First-principles data

* 4H-silicon carbide, boron-boron pair (B(Si)–B(Si)), 4H polytype, charge 0, C1 symmetry, atom: the defect's B with the longer distance to its nearest C, with 3 C as neighbours: r2SCAN Einstein wavenumber ν̃_E in the stiffest direction with the remaining atoms held fixed 754 cm^-1, middle principal Einstein frequency of the atom with the rest of the lattice held fixed 741 cm^-1, Einstein-oscillator wavenumber ν̃_E for one atom vibrating along its axis of smallest force constant in an otherwise rigid lattice 574 cm^-1
* Cu(111) with no preadsorbed species, band of the bend of CH bonded to two C and Ru (the 5th highest in wavenumber of 6 such; 2 modes per cell) at the reacting site after the step RuCp2 → Ru(C5H5)* + C5H5*, lateral cell size 0.9 nm²: PBEsol (remark: not checked against measurements; the product may have lower forms) surface-normal component of the infrared intensity per cell 0.1 km/mol
* O-covered Mo(110) (0.50 ML, threefold sites, 2×1), N atom (bonded to 2 C and Hf) of intact adsorbed HfCp(NMe2)3, at a coverage of 0.89/nm²: PBEsol ΔSCF on r2SCAN+rVV10 geometries (remark: not checked against measurements; at best metastable, as a reacted form is lower; the hole is probably overscreened in this small cell) core-level N 1s binding-energy shift (relative to N bonded to 2 C and Hf in gaseous HfCp(NMe2)3, a mean over 3 such atoms, after adding the adsorbate-free surface's work function) 0.09 eV
* O vacancy in the interfacial region between Al2O3 and the In-terminated InP(001) substrate, 1.1 Å into the amorphous Al2O3 from interface 1, the upper cation-terminated (001) face of InP against Al2O3, at a site bonded to 2 Al + 1 In: HSE06 (remark: one site in one model; a lower structure may be missing; this method missed its lab check) effective electron correlation energy, U_eff, of the defect in charge state +1 0.19 eV
* diamond-cubic Ge in Fd-3m, S on Ge's site next to a vacancy of Ge, at the measured lattice, charge -1, spin 1/2, about Cs symmetry, nucleus: Ge with 4 Ge at 2.45 to 2.46 Å, 4.33 Å from the atom with the most spin, mean of 2 alike: DD-PBE0 on HSE06 geometries (remark: probably depends on the cell's size; sensitive to the k-mesh; the isotropic part lacks core polarization) isotropic component of the germanium-73 hyperfine tensor -3.68 MHz, ⁷³Ge dipolar hyperfine constant T (A∥ = a_iso + 2T) -0.98 MHz
* non-crystalline Ga-Zn oxide of metal composition Ga:Zn = 5:1, O atom (bonded to 3 Ga; 2.91 Å from the defect) at an O vacancy (charge 0; the missing O was bonded to 3 Ga; nearest metals Ga at 1.5 Å, Ga at 1.6 Å, Ga at 2.8 Å, Ga at 3.1 Å and Ga at 3.7 Å): HSE06 on r2SCAN geometries (remark: such values missed their lab check; a learned potential made the glass) ¹⁷O C_Q 6.42 MHz
* nitrogen-doped CdTe (F-43m) with a dopant concentration of 2.3×10²⁰ atoms/cm³ (1.56% of the tellurium replaced), periodically repeated neutral impurity, at the pure host's r2SCAN+rVV10 lattice constants, SOC not included: r2SCAN (remark: the same calculation in HSE06 missed its lab check) BM shift (undoped host, RBA, same hole density p) 0.161 eV, m_opt (pristine host, rigid-band model, equal hole density) 0.599 m0, unscreened ħω_p (undoped host, rigid bands, same hole concentration) 0.721 eV
* [ReO3(OH)(H2O)](aq) + C2H4O2(aq) = [ReO3(C2H4O2)(OH)](aq) + H2O, ligand, in any protonation state: acetate: PBE0-D3(BJ)/SMD//B3LYP-D4 with no outer waters (remark: not checked against measurements, and ωB97M-V/SMD's mean absolute error on binding constants is 9.3 log units) log K at 25 °C -1.8
* BH3* → BH2* + H* on Ir(211) precovered with 1.6 hfac nm⁻², 1.82 nm² cell, hfac: hexafluoroacetylacetonate: RPBE//rev-vdW-DF2 (remark: an adsorbed state may be short-lived; no saddle, as the path falls straight to the products; a reactant or product has no intact minimum; further bonds break past the saddle) proposed-path E_max relative to infinitely separated product adsorbates 0.29 eV
* m-zirconium dioxide, germanium-tantalum pair (Ge(Zr)–Ta(Zr)), charge 0, spin 1/2, about C1 symmetry, nucleus: O with 1 Ge at 1.84 Å and 2 Zr at 2.12 to 2.16 Å, 1.84 Å from the atom with the most spin: r2SCAN on HSE06 geometries (remark: this charge is never the stable one; in a test radical the isotropic part was over 25% off the all-electron value) ¹⁷O isotropic hyperfine coupling constant -66.5 MHz, A_dip(¹⁷O) (A∥ = A_iso + 2A_dip) -13.1 MHz
* am-In2O3, In atom (bonded to 5 O; to 6 O without the defect; 2.17 Å from the defect) at an O vacancy holding one H (charge +1; as H on metal; the missing O was bonded to 3 In; nearest metals In at 2.1 Å, In at 2.2 Å, In at 2.3 Å, In at 3.1 Å and In at 3.2 Å): LAK on r2SCAN geometries (remark: such values missed their lab check, which had only other elements; a learned potential made the glass) ¹¹⁵In NQCC (C_Q) -237 MHz
* zinc-blende ZnS in F-43m, F on S's site: DD-RSH-CAM shortest F–Zn bond length, q = +1 2.01 Å, distance of the F atom from the lattice site, charge +1 0.41 Å, shortest F–Zn bond length, q = -1 1.92 Å, distance of the F atom from the lattice site, charge -1 1.21 Å
* hexagonal 2H-MoTe2 (P63/mmc) with Mo sites 4.17% occupied by Tc (5.4×10²⁰ dopants/cm³), bulk layered crystal, periodic neutral dopants, undoped r2SCAN+rVV10 lattice, site symmetry mm2, no SOC: TASK on r2SCAN+rVV10 geometries (remark: not checked against measurements; another form is close in energy, and other methods may prefer it; one dopant per cell can't show mixed charge states) number of delocalized host-band carriers per dopant atom 0.00
* InGaZnO4 quenched into the amorphous state at 3 K ps⁻¹, O atom (bonded to 1 In, 1 Ga and 1 Zn at 1.82 to 2.20 Å), defect-free quenched configuration #6: LAK on r2SCAN geometries (remark: such values missed their lab check; a learned potential made the glass) ¹⁷O C_Q -2.54 MHz
* parallel-plate capacitor of wurtzite-type AlN(0001) with both Pt(111) plates grounded, 8 cation planes thick, fcc Pt strained to fit the film, abrupt single-domain model, with 1/3 N removed for each outermost cation at its top interface, polarized toward the top interface, at the interface that the polarization points toward: r2SCAN+rVV10 (remark: not checked against measurements; an electrode reconstructed) out-of-plane separation Δz between the film's outermost cations and the electrode's terminating plane 2.06 Å, interface-plane rumpling on the electrode side 1.21 Å, Bader charge per unit area of the electrode half nearer the interface -13.35 e/nm², average Bader charge of the film's outermost N atoms -2.44 e, maximum protrusion of film nitrogen beyond the film's outermost cations -0.88 Å
* amorphous In-Ga-Zn-O (In:Ga:Zn = 2:3:1), O atom (neighbours Ga at 1.87 Å (which has 5 O), Ga at 1.92 Å (4 O), Zn at 2.05 Å (5 O); 2.42 Å from the defect) at an O vacancy holding one H (charge -1; as H on metal; the missing O was bonded to 1 In, 2 Ga and 1 Zn; nearest metals Zn at 1.6 Å, Ga at 2.0 Å, Ga at 2.1 Å, In at 2.5 Å and Ga at 2.9 Å): HSE06 on r2SCAN geometries (remark: such values missed their lab check; a learned potential made the glass; it may ionize in a larger cell; metals trap two of the electrons, and in HSE06 such forms are almost never as stable as charge +1) ¹⁷O C_Q 5.85 MHz, η (EFG) 0.19
* HfB2 in P6/mmm, Co on Hf's site, rich limits set by the pure elements or spontaneous vacancies, ignoring other compounds: RPBE on r2SCAN geometries (remark: not checked against measurements; may not be converged with the cell's size) solution energy of Co under Hf-rich conditions, relative to bulk Co 4.24 eV, solution energy of Co under B-rich conditions, relative to bulk Co 1.31 eV
* regular Si atom (as a self-trapping site) near the interface of HfO2/SiO2 on Si0.75Ge0.25(001) strained to Si, in HfO2 (amorphous), distance 0.2 Å to the first SiO2–HfO2 boundary, interface 2, site with 4-fold oxygen coordination: HSE06 (remark: one site in one model) spin-only total magnetic moment of the supercell, charge state 0 0.00 μ_B
* NiCl adsorbed on Al/Ni-terminated NiAl(110) precovered with 12.8 Al per nm², 0.94 nm² cell: optB88-vdW//rev-vdW-DF2 (remark: the same calculation in rev-vdW-DF2 missed its lab check on clean surfaces) formation energy referenced to solid Ni and gas-phase HCl and H2 -1.67 eV, ΔΔE_ads vs. clean surface (positive = weaker binding) -1.09 eV
* a single Ru adatom on Ta(110) with Mn in a quarter of its top layer: r2SCAN+rVV10 (remark: not checked against measurements; a lower route may have been missed; the clean slab's structure differs between functionals; the added element's arrangement is assumed) Ed (hopping, easiest direction) 0.872 eV
* amorphous Ga-Zn oxide (Ga:Zn = 1:5), O atom (neighbours Zn at 1.93 Å (which has 4 O), Zn at 1.94 Å (4 O), Zn at 1.96 Å (4 O), Zn at 2.06 Å (5 O); 3.55 Å from the defect) at an O vacancy (charge 0; the missing O was bonded to 4 Zn; nearest metals Zn at 1.5 Å, Zn at 1.6 Å, Zn at 2.3 Å, Zn at 2.4 Å and Zn at 3.6 Å), 1 eV broadening, energy scale calibrated to ZnO's measured peak: r2SCAN with half a core hole (remark: such values missed their lab check; a learned potential made the glass) oxygen K-edge XAS onset (0.25 Mb cross-section threshold) 531.64 eV, normalized first moment of the O K-edge XAS spectrum over 528–548 eV 539.11 eV, 1st peak energy in O K-XANES (of 2 peaks) 538.6 eV, O K-edge photoabsorption peak location (no. 2 of 2) 544.2 eV
* wurtzite GaN in P63mc, Cd on Ga's site next to Cd on Ga's site, charge +1, spin 3/2, about C1 symmetry, nucleus: Ga with 4 N at 1.94 Å, 5.18 Å from the atom with the most spin: DD-PBE0 on HSE06 geometries (remark: the isotropic part lacks core polarization) ⁶⁹Ga isotropic hyperfine coupling -28.0 MHz, b(⁶⁹Ga) (axial hf term, A∥ = a + 2b) 0.66 MHz
* vanadium mononitride in P-6m2, vacancy-mediated migration of silicon, substitutional on the N site, paired with V_N: optB86b-vdW on r2SCAN geometries (remark: not checked against measurements; a structure wasn't relaxed in its final electronic state) impurity–vacancy binding energy (positive if attractive) 0.46 eV
* Ta_2 on clean β-Si3N4(0001), putative global minimum, unreacted with the surface: r2SCAN+rVV10 (remark: this method missed its lab check; the intact adatom is only metastable; the surface is metastable, as it has a lower form; the flat form isn't level) energy per atom to break the cluster up completely into isolated adatoms on the surface -0.70 eV, detachment energy of one atom to an isolated adatom -1.40 eV